Calculated properties

compound, system, functional, remark, relative contribution of the named vibration to the band [%]
α-quartz SiO2(10-10) with 7.6 vicinal silanols per nm², "band of the symmetric Si-C stretch of CH3 bonded to Si (mixed with the symmetric Si-O stretch of O bonded to two Si; one mode per cell) at the reacting site after the step O-H* + SiMe3(NMe2) → O-SiMe3* + HNMe2, 1.3 nm² cell", r2SCAN+rVV10, "the product may have lower forms; less sure, as it couples to atoms that were held", 58